Formula; Space group; Functional; Result
Pd2FeAu; P4/mmm; EAM (force field); "shear modulus (Hill average) 44.48 GPa; Young's modulus (Hill average) 122.9 GPa; elastic constant C11 251.0 GPa; elastic constant C12 127.3 GPa; elastic constant C13 159.5 GPa; elastic constant C33 180.4 GPa"
orthorhombic Ba₂SnOS₃; Immm; DFT-PBEsol; "shear modulus (Hill average) 30.25 GPa; Young's modulus (Hill average) 78.40 GPa; Poisson's ratio (Hill average) 0.296; longitudinal speed of sound in a polycrystal 4.537 km/s; transverse speed of sound in a polycrystal 2.443 km/s"
rhombohedral Lu₃S₂; R3̄m; PET-OMat-S (machine-learned potential); "shear modulus (Hill average) 46.17 GPa; Young's modulus (Hill average) 116.0 GPa; elastic constant C11 138.8 GPa; elastic constant C12 36.13 GPa; elastic constant C13 57.65 GPa; elastic constant C33 133.2 GPa"
orthorhombic ordered WIn₀.₅Ga₀.₅O₄; Imm2; DFT-PBEsol; "shear modulus (Hill average) 73.64 GPa; Young's modulus (Hill average) 197.5 GPa; Poisson's ratio (Hill average) 0.341; longitudinal speed of sound in a polycrystal 6.062 km/s; transverse speed of sound in a polycrystal 2.978 km/s; elastic Debye temperature 443.2 K"